- tetragonal Sr4BiSbO [#107]: HSE06 + spin-orbit coupling undoped Seebeck coefficient α at 600 K (scattering rate ∝ DOS) -467 μV/K, undoped Seebeck coefficient α at 900 K (scattering rate ∝ DOS) -347 μV/K
- AlCr2VO6 [R3]: r2SCAN+U mean on-site force constant Φ_ii of Al 288 N/m, mean on-site force constant Φ_ii of Cr 367 N/m, mean on-site force constant Φ_ii of V 316 N/m, mean on-site force constant Φ_ii of O 251 N/m
- hexagonal SmRhSn [#189]: r2SCAN meta-GGA critical temperature T_c (Coulomb pseudopotential μ* = 0.10, 4f moments excluded) 6.4 K, critical temperature T_c (Coulomb pseudopotential μ* = 0.16, 4f moments excluded) 3.8 K
- monoclinic ordered RuAs1.5P0.5 [#6]: r2SCAN meta-GGA (remark: signs depend on the cell's orientation) r11 (electronic contribution) 0.77 pm/V, r21 (electronic contribution) 0.20 pm/V, r23 (electronic contribution) -0.56 pm/V, r31 (electronic contribution) 0.13 pm/V, r33 (electronic contribution) -0.36 pm/V, r62 (electronic contribution) 0.16 pm/V
- orthorhombic BaGdCuSe3 [#63]: r2SCAN+rVV10 maximum phonon frequency 212 cm⁻¹, highest zone-center longitudinal optical phonon frequency 212 cm⁻¹, average phonon frequency ⟨ω⟩ 121 cm⁻¹, Debye temperature θ_D from the average phonon frequency 232 K, largest gap in the phonon spectrum 0 cm⁻¹, ZPVE 22.4 meV/atom
- KAl(BH4)4 [Fddd]: r2SCAN meta-GGA electron Fröhlich parameter α_e 5.99, average LO phonon energy 27 meV
- orthorhombic ZrCuSi [#62]: r2SCAN meta-GGA maximum phonon frequency 382 cm⁻¹, average phonon frequency ⟨ω⟩ 217 cm⁻¹, Debye temperature θ_D from the average phonon frequency 417 K, largest gap in the phonon spectrum 63 cm⁻¹, ZPVE 40.4 meV/atom, heat capacity per unit mass at constant volume and 298 K 0.369 kJ/(kg K)
- monoclinic Mn3Fe(PO4)4 [#6]: r2SCAN+U and HSE06 maximum polar LO phonon wavenumber 1221 cm⁻¹
- rhombohedral SrGa2SnO6 [#148], at 300 K: r2SCAN meta-GGA median group speed of heat-carrying modes in the direction of poorest heat conduction 2.4 km s⁻¹, median relaxation time of heat-carrying phonons along the lowest-κ direction 15 ps
- rhombohedral NiGe(BO3)2 [#148], at 600 K: r2SCAN+U size of cubic forces relative to harmonic forces in per cent for classical thermal motion 17, Γ_4ph as a percentage of Γ_total for heat-carrying phonons 7, coherence contribution to lattice thermal conductivity in percent 5
- Zn2GeTe4 [I-42m], electrons: HSE06 + spin-orbit coupling Seebeck coefficient (1e+18 cm⁻³ doping, 900 K) -498 μV/K, Seebeck coefficient (1e+19 cm⁻³ doping, 900 K) -392 μV/K, Seebeck coefficient (1e+20 cm⁻³ doping, 900 K) -217 μV/K, Seebeck coefficient (1e+21 cm⁻³ doping, 900 K) -94 μV/K
- orthorhombic GeO (germanous oxide) [#57], conduction electrons: HSE06 + spin-orbit coupling Seebeck coefficient (1e+18 cm⁻³ doping, 900 K) -678 μV/K, Seebeck coefficient (1e+19 cm⁻³ doping, 900 K) -480 μV/K, Seebeck coefficient (1e+20 cm⁻³ doping, 900 K) -286 μV/K, Seebeck coefficient (1e+21 cm⁻³ doping, 900 K) -122 μV/K